1. non-polar orthorhombic (Pbcn) HfO2, clamped to the polar phase's (101) plane at +1% biaxial strain, in its own lowest orientation: HSE06 on r2SCAN+rVV10 geometries (remark: not checked against measurements) computed bandgap 6.41 eV
2. rutile TiO₂ with 2 Ti replaced by Al and 1 oxygen vacancy in a supercell of 8 formula units, most stable candidate in the search, +1% biaxially strained (100) layer with P1 symmetry: HSE06 on r2SCAN+rVV10 geometries (remark: not checked against measurements) computed bandgap 3.82 eV
3. tetragonal (P42/nmc) Hf₀.₅Zr₀.₅O₂ co-doped with 6.25 at.% Al and 6.25 at.% Ta (cation basis), polar-phase (001) in-plane lattice, ε_∥ = -2%, this phase in its lowest-energy epitaxial orientation, single quasirandom Hf₁₄Zr₁₄Al₂Ta₂O₆₄ supercell: DFT-LDA (remark: not checked against measurements; the tetragonal cell is distorted, and is tetragonal only on average) computed bandgap (counting any defect levels) 3.71 eV
4. w-Al₀.₆₇Sc₀.₃₃N with 12.5% Si and 4.17% compensating vacancies on the cation sublattice, fully relaxed, single Al₂₄Sc₁₆Si₆N₄₈ SQS: hybrid DFT (HSE06) (remark: this method missed its lab check) computed bandgap (counting any defect levels) 3.59 eV
5. calcium tin oxide (Ca₂SnO₄) in Pbca: HSE06 on r2SCAN+rVV10 geometries computed bandgap 4.85 eV; vs observed: Ca2SnO4 (Pbam): band gap 5.05 eV
6. layered hexagonal (held flat) GaN with Zn on 8.33% of the cation sites and Si on 8.33% of the cation sites, stress-free, one quasi-random Ga40Zn4Si4N48 cell: DFT (PBEsol) (remark: the same calculation in HSE06 missed its lab check) computed bandgap (counting any defect levels) 1.42 eV
7. SrTiO₃ (perovskite), (111) film coherently strained to SrNbO₃, space group Cc: HSE06 on r2SCAN+rVV10 geometries (remark: not checked against measurements) computed bandgap 3.71 eV
8. wurtzite ZnO with Mg on 50% of the cation sites, (0001) film at +3% biaxial strain, one quasi-random Zn24Mg24O48 cell: DFT-LDA (remark: the same calculation in HSE06 missed its lab check) computed bandgap (counting any defect levels) 1.96 eV
9. charge-compensated Y-doped tetragonal Hf₀.₅Zr₀.₅O₂ (P42/nmc) with Y on 6.25% of cation sites and vacancies on 1.56% of O sites, fully relaxed, single Hf₁₅Zr₁₅Y₂O₆₃ SQS: hybrid DFT (HSE06) (remark: not checked against measurements) computed bandgap (counting any defect levels) 5.85 eV
10. ZrO₂ in the polar orthorhombic Pca2_1 structure with Gd replacing 12.5% and Ti replacing 6.25% of the cations, charge-balanced by vacancies on 3.12% of the O sites, stress-free, single Zr₂₆Gd₄Ti₂O₆₂ special quasirandom structure, lowest-barrier path found without constraints for polarization reversal in 32 formula units: HSE06 on r2SCAN+rVV10 geometries (remark: the polar phase is strongly distorted; 4f levels left out) computed bandgap (at the transition state) 4.62 eV
11. ZrO₂ in the polar orthorhombic Pca2_1 structure with Al replacing 6.25% and Ce replacing 3.12% of the cations, charge-balanced by vacancies on 1.56% of the O sites, stress-free, single Zr₂₉Al₂CeO₆₃ special quasirandom structure, lowest-barrier path found without constraints for polarization reversal in 32 formula units: HSE06 on r2SCAN+rVV10 geometries computed bandgap (at the transition state) 3.78 eV
12. Ba-doped polar orthorhombic ZrO₂ (Pca2₁) with Ba on 3.12% of cation sites and charge-compensating vacancies on 1.56% of O sites, (111) film, biaxial strain ε = +1%, one quasi-random cation arrangement in a Zr₃₁BaO₆₃ cell: DFT-LDA (remark: not checked against measurements) computed bandgap (counting any defect levels) 3.70 eV
13. boron-doped wurtzite AlN, 16.7% of cation sites, column-ordered along the c direction, variable-cell relaxation to zero stress, Al₄₀B₈N₄₈ supercell: HSE06 on r2SCAN+rVV10 geometries (remark: this method missed its lab check) computed bandgap (counting any defect levels) 5.92 eV
14. a parallel bilayer of MoS2 in AbA BcB stacking, at -4% biaxial strain, sites lettered from the bottom, anions in capitals: HSE06 on r2SCAN+rVV10 geometries (remark: not checked against measurements) computed bandgap 2.11 eV
15. charge-compensated Cr-doped tetragonal ZrO₂ (P42/nmc) with Cr on 6.25% of cation sites and vacancies on 1.56% of O sites, fully relaxed, single Zr₃₀Cr₂O₆₃ SQS: hybrid DFT (HSE06) (remark: not checked against measurements; the tetragonal cell is distorted, and is tetragonal only on average) computed bandgap (counting any defect levels) 3.98 eV
16. ZrO₂ in the antipolar Pbca structure with a cation-site Ge doping level of 6.25%, polar-phase (001) in-plane lattice, ε_∥ = -1%, this phase in its lowest-energy epitaxial orientation, single quasirandom Zr₃₀Ge₂O₆₄ supercell: DFT-LDA (remark: not checked against measurements) computed bandgap (counting any defect levels) 3.31 eV
17. (213̄0) 180° domain wall in wurtzite BN, stepped IDB* (a kink each 2½ cells), propagating through movement of those kinks, under +4% c-plane biaxial strain: r2SCAN+rVV10 (remark: not checked against measurements; small changes of the gap are unreliable) computed bandgap (of a single domain, on the supercell's k-mesh) 5.94 eV, computed bandgap (with the walls, on the supercell's k-mesh) 5.95 eV, upward shift of the valence band top from its single-domain position -0.01 eV, CBM relative to the single-domain CBM 0.00 eV
18. B1-phase AlN with Zn occupying 8.33% and Ti occupying 8.33% of cation sites, fully relaxed, single Al₄₀Zn₄Ti₄N₄₈ SQS: HSE06 on r2SCAN+rVV10 geometries (remark: this method missed its lab check) computed bandgap (counting any defect levels) 2.45 eV
19. ZrO₂:Si (polar orthorhombic, Pca2_1) with Si on 6.25% of cation sites and 3.12% of O sites vacant, the vacancies uncompensated, fully relaxed, single Zr₃₀Si₂O₆₂ SQS: hybrid DFT (HSE06) (remark: not checked against measurements) computed bandgap (counting any defect levels) 2.11 eV
20. anatase TiO2 with 2 Mg for Ti and 2 O vacancies in 8 formula units, lowest arrangement found, stress-free, space group P21: HSE06 on r2SCAN+rVV10 geometries (remark: not checked against measurements; the anatase cell is probably only metastable; the anatase cell is partly reconstructed) computed bandgap 5.03 eV
21. perovskite KNbO3, (001) film at +1% biaxial strain, space group Amm2: DD-PBE0 on r2SCAN+rVV10 geometries (remark: not checked against measurements) computed bandgap 3.60 eV
22. Ruddlesden-Popper phase Sr₂TiO₄ with 4 Pb substituted for Sr in a cell of 4 formula units, lowest-energy arrangement identified, zero stress, space group P21/m: DD-PBE0 on r2SCAN+rVV10 geometries (remark: not checked against measurements) computed bandgap 3.54 eV
23. monoclinic HfO₂ (P21/c) alloyed with Ce at 6.25% of the metal sites, polar-phase (001) in-plane lattice, ε_∥ = -3%, this phase in its lowest-energy epitaxial orientation, single quasirandom Hf₃₀Ce₂O₆₄ supercell: DFT (r2SCAN) (remark: not checked against measurements) computed bandgap (counting any defect levels) 2.62 eV
24. HfO₂ in the polar orthorhombic Pca2_1 structure with La replacing 6.25% and Sc replacing 6.25% of the cations, charge-balanced by vacancies on 3.12% of the O sites, fully relaxed, single Hf₂₈La₂Sc₂O₆₂ SQS: HSE06 on r2SCAN+rVV10 geometries (remark: not checked against measurements) computed bandgap (counting any defect levels) 5.02 eV
25. 180° domain wall on the (100) plane of Pca2_1 ZrO₂, with the tetragonal pattern reversed and the polar layers in register, at -2% biaxial strain across the polar axis: r2SCAN+rVV10 (remark: not checked against measurements) computed bandgap (of a single domain, on the supercell's k-mesh) 4.37 eV, computed bandgap (with the walls, on the supercell's k-mesh) 4.19 eV, upward shift of the valence band top from its single-domain position 0.11 eV, CBM relative to the single-domain CBM -0.08 eV
26. Al-doped polar orthorhombic HfO₂ (Pca2₁) with Al on 6.25% of cation sites and charge-compensating vacancies on 1.56% of O sites, (001) film, biaxial strain ε = +2%, one quasi-random cation arrangement in a Hf₃₀Al₂O₆₃ cell: DFT (PBEsol) (remark: not checked against measurements) computed bandgap (counting any defect levels) 3.70 eV
27. rock-salt MgO supercell with 2 of its 16 Mg atoms replaced by Be, one special quasirandom structure, (111) epitaxial film, biaxial misfit strain +1%, P1: DD-PBE0 on r2SCAN+rVV10 geometries (remark: not checked against measurements) computed bandgap 7.65 eV
28. polar orthorhombic (Pca21) HfO₂ with Ti on 18.8% of the cation sites, fully relaxed, single Hf₂₆Ti₆O₆₄ SQS: HSE06 on r2SCAN+rVV10 geometries (remark: not checked against measurements) computed bandgap (counting any defect levels) 4.35 eV
29. Dy-doped polar orthorhombic HfO₂ (Pca2₁) with Dy on 18.8% of cation sites and charge-compensating vacancies on 4.69% of O sites, fully relaxed, single Hf₂₆Dy₆O₆₁ SQS: HSE06 on r2SCAN+rVV10 geometries (remark: not checked against measurements; the polar phase is strongly distorted; 4f levels left out) computed bandgap (counting any defect levels) 5.52 eV
30. α-PbO2-type TiO2 with 2 Al for Ti and 1 O vacancy in 16 formula units, lowest arrangement found, stress-free, space group P1: HSE06 on r2SCAN+rVV10 geometries (remark: not checked against measurements; the α-PbO2-type cell's phonons weren't tested) computed bandgap 4.19 eV
31. ZnO (wurtzite), Cd content 4.17% of cation sites, fully relaxed, single Zn₄₆Cd₂O₄₈ SQS: DFT-LDA (remark: the same calculation in HSE06 missed its lab check) computed bandgap (counting any defect levels) 0.72 eV
32. rutile TiO2, (111) film at +3% biaxial strain, space group Cc: DD-PBE0 on r2SCAN+rVV10 geometries (remark: not checked against measurements) computed bandgap 3.20 eV